Calculations on the recoil ejection of SiO from the surface of H-capped Si₀.₅Ge₀.₅(100)-(2×1) surface (one H per dimer atom) to which 6.5 O per nm² have been added (kick along the outward normal to the group SiO as a whole with ligands that it shared with its neighbours, which has 2 Si-Si, 1 Si-Ge and 1 O-Si bonds to the surface and whose Si lies 3.56 Å below the highest atom, 1.22 nm² cell at 0 K, one trajectory after a recoil of 11.18 eV) with r²SCAN molecular dynamics yield a ΔPE at 88.03 fs of 7.08 eV, a ΔPE at 106.03 fs of 7.44 eV, a ΔPE at 125.53 fs of 8.00 eV, a ΔPE at 148.03 fs of 8.35 eV and a ΔPE at 172.03 fs of 8.47 eV. Calculations on reacted HNMe2 (turned into C2H8N (with H from the slab, with no bond to the surface)) on OH/H₂O-terminated AlN(0001) (3:1, one adsorbate on each top Al atom) (coverage 1.00 × 10¹⁴ cm⁻²) with r²SCAN on r²SCAN+rVV10 geometries (remark: the slab has an unscreened polarization field; the surface is metastable, as it has a lower form; other products may be lower) yield a vacuum level (VL) shift due to the adsorbate, referenced to the adsorbate-free surface of -1.07 eV. Calculations on an I atom occupying a P lattice site (I_P) in ordered Ga₀.₇₅Al₀.₂₅P (space group P4̄3m, no. 215) (chemically ordered alloy) with DD-RSH-CAM (remark: this charge state isn't settled) yield a minimum I–Al interatomic distance in charge state +2 of 2.72 Å, an I displacement from the ideal lattice site, charge state +2 of 0.02 Å, a minimum I–Al interatomic distance in charge state +1 of 2.70 Å, an I displacement from the ideal lattice site, charge state +1 of 0.02 Å, a minimum I–Al interatomic distance in charge state 0 of 2.67 Å and an I displacement from the ideal lattice site, charge state 0 of 0.11 Å. With DFT (LDA), we obtain for a parallel MoSi₂N₄ bilayer with the top layer sliding from AbBcBbA BcCaCcB to AbBcBbA CaAbAaC stacking (under 8 GPa of vertical compressive stress, atomic planes lettered upward, capitals mark anions) (remark: the same calculation in r2SCAN+rVV10 missed its lab check) a Frenkel–Kontorova width of a shear-type domain wall of 3.94 nm. With r²SCAN on r²SCAN+rVV10 geometries, we obtain for a Si atom (in C3H9Si; bonded to 3 C, and to Pd of the surface) of reacted SiHMe3 (split into C3H9Si (on Pd) and H (on Pd)) on adsorbate-free Pd(111) (coverage 0.95 × 10¹⁴ cm⁻²) (remark: other products may be lower) a ground-state Bader charge of Si of 2.55 e, a Bader charge on Si in the core-hole state, including the charge of the hole of 1.46 e and a core-hole-induced increase in the adsorbate's Bader electron count (overestimates CT) of 1.03. Calculations on Pt diffusion by exchange with a vacancy in WC (space group P6̄m2, no. 187) (substitutional on the C site, paired with V_C) with RPBE on r²SCAN geometries (remark: not checked against measurements; an upper bound; activation energies built on it missed their lab check) yield an Em in the (001) plane of 3.81 eV, an upper-bound activation energy for migration in three dimensions of 4.65 eV and a highest saddle-point energy for solute jumps, relative to the most stable solute–vacancy pair of 1.63 eV. Calculations on the reaction CoCp(CO)2* → CoCp(CO)* + CO* on Si-terminated CoSi2(111) precovered with 5.4 CH3 per nm² (A = 1.49 nm²) with harmonic transition-state theory on optB88-vdW//rev-vdW-DF2 (remark: the same calculation in rev-vdW-DF2 missed its lab check on clean surfaces' barriers; the surface itself rearranges; may be too fast, as any rise to the separated fragments isn't counted) yield a base-10 logarithm of the forward reaction rate constant in s⁻¹ at 200 °C of 10.9, a base-10 logarithm of the forward reaction rate constant in s⁻¹ at 300 °C of 11.3, a base-10 logarithm of the forward reaction rate constant in s⁻¹ at 400 °C of 11.6 and a log10 of the reactive sticking coefficient at 300 °C, neglecting site blocking by the layer of 0.0. Calculations on Sc diffusion by exchange with a vacancy in TiB₂ (space group P6/mmm, no. 191) (substitutional on the Ti site, paired with V_Ti) with DFT (r2SCAN) (remark: not checked against measurements; activation energies built on it missed their lab check) yield an Em in the (001) plane of 6.02 eV, an upper-bound activation energy for migration in three dimensions of 9.49 eV and a highest saddle-point energy for solute jumps, relative to the most stable solute–vacancy pair of 5.26 eV.